DFT results

formula	symmetry	case	method	remark	result
hexagonal La$_2$O$_3$	P$\bar{3}$m1, No. 164	$\mathrm{Al_{La}}$–$\mathrm{Zr_{La}}$ pair, charge +1, atom: O with 1 Al at 1.80 Å, 1 Zr at 2.14 Å and 2 La at 2.47 Å, 1.8 Å from the defect	r2SCAN ΔSCF	such values missed their lab check	ΔE$_B$(O 1s) relative to the same site in the perfect lattice 0.88 eV; O 1s XPS chemical shift vs. the mean of all oxygen sites in the defect-free crystal 1.01 eV; initial-state O 1s binding-energy shift with respect to the corresponding site in the pristine crystal 0.42 eV; core-hole screening component of the oxygen 1s XPS chemical shift vs. the same crystallographic site in the defect-free crystal 0.46 eV
zinc-blende InP	F-43m	Si on In's site next to a vacancy of P, charge +1, spin 1/2, about Cs symmetry, nucleus: In with 3 P at 2.59 to 2.67 Å and 1 In at 3.22 Å, 4.13 Å from the atom with the most spin, mean of 2 alike	r2SCAN on HSE06 geometries	-	local spin population from Voronoi analysis 0.023 electrons
Al3Ir	P63/mmc	free-standing 1.94 nm thick (10-10) film, 16 atomic layers, both faces Al-terminated, 300 K, current along [0001]	RPBE on rescaled r2SCAN geometries	not checked against measurements; partly reconstructed from the ideal cut	ballistic conductance per unit width G/W 4.73 G₀/nm; area-specific ballistic conductance G$_{bal}$/A 0.187 ×10¹⁵ S/m²; ratio of ballistic conductance per cross-sectional area to that of the bulk 0.495; CRTA conductivity divided by the bulk value at identical τ 0.352
N_O defect near the interface between amorphous HfO$_2$ and the amorphous InGaZn$_4$O$_7$ beneath it	-	0.2 Å from interface 2 in a-InGaZn$_4$O$_7$, coordinated by 2 Hf and 1 Zn	TASK	one site in one model; the glass itself may hold the carrier; includes a wider rearrangement of the stack; not converged with the cell's size; the same calculation in HSE06 missed its lab check	thermodynamic charge-state transition energy (+5/+4) measured from the valence band top of amorphous InGaZn$_4$O$_7$ 0.17 eV; thermodynamic charge-state transition energy (+3/+1) measured from the valence band top of amorphous InGaZn$_4$O$_7$ 1.44 eV
one Se atom on free-standing graphene with a divacancy rebuilt as three pentagons and three heptagons	-	-	RPBE-D3(0) on r2SCAN+rVV10 geometries	r2SCAN+rVV10 missed the one such barrier measured; bonds of the sheet break open; the atom probably desorbs more easily than it passes; partly strain, at r2SCAN+rVV10's lattice constant	penetration barrier through the sheet from the landing site 4.90 eV
reaction Hf(N(CH3)2)3(Cp)* → Hf(N(CH3)2)2(Cp)* + N(CH3)2* on Hf/N-terminated HfN(100)	-	-	optB88-vdW//rev-vdW-DF2	the same calculation in rev-vdW-DF2 missed its lab check; only an estimate, as no saddle converged	barrier height from the adsorbed reactant to the transition state 0.01 eV; apparent activation energy relative to the gas-phase reactant -2.64 eV
gas-phase dissociative ionization e⁻ + TiCl3(hfac) → TiCl2(hfac)⁺ + Cl + 2 e⁻	-	hfac: hexafluoroacetylacetonato	PBE0-D3(BJ)//ωB97X-D3(BJ)	not checked against measurements	thermochemical threshold at 0 K 10.81 eV
As1 Ga1	-	$\mathrm{Sn_{Ga}}$–$\mathrm{V_{As}}$ pair, total magnetization (μB): 0 for q = +2, 1 for q = +1	r2SCAN meta-GGA	one charge is never the lowest (negative U)	mass-weighted atomic displacement between the relaxed +2 and +1 charge states 5.31 amu^½ Å; largest single-atom relaxation between charge states +2 and +1 0.56 Å
amorphous In-Ga oxide (In:Ga = 3:1)	-	O atom (bonded to 2 In and 1 Ga; 2.90 Å from the defect) at an O vacancy (charge +2; the missing O was bonded to 3 In; nearest metals In at 2.5 Å, In at 2.6 Å, In at 2.9 Å, Ga at 3.1 Å and In at 3.2 Å)	LAK on r2SCAN geometries	such values missed their lab check; a learned potential made the glass; includes a lasting rearrangement of the glass	¹⁷O quadrupole coupling constant (C_Q) 3.68 MHz
tetragonal Al1 In1 P2	P$\bar{4}$m2, No. 115	$\mathrm{Pt_{i}}$	DD-RSH-CAM	a lower state may be missing; this method missed its lab check on levels	full width at half maximum of the emission band at 300 K for electron capture at charge +1 0.35 eV
beta-Si3N4	P63/m	Tc on Si's site, net spin 3 μB at charge -4 and 2 μB at charge -5	DD-r2SCAN	one charge is never the lowest (negative U); an unsure charge correction; such barriers missed their lab check, and real ones can be far lower	ΔE$_b$ for electron capture, q = -4 (classical, from potential energy curves along the configuration coordinate) 0.44 eV; Marcus-theory energy barrier to electron capture, initial charge -4 0.43 eV
cubic C	Fd$\bar{3}$m, No. 227	$\mathrm{Si_{C}}$–$\mathrm{V_{C}}$ pair, charge +1, spin 1/2, about C2h symmetry, nucleus: C with 4 C at 1.54 to 1.56 Å, 2.49 Å from the atom with the most spin, mean of 2 alike	PBEsol on HSE06 geometries	-	A$_{iso}$(¹³C) 5.29 MHz; dipolar ¹³C hyperfine coupling constant T (A∥ = a$_{iso}$ + 2T) 2.03 MHz; local spin population from Voronoi analysis 0.014 electrons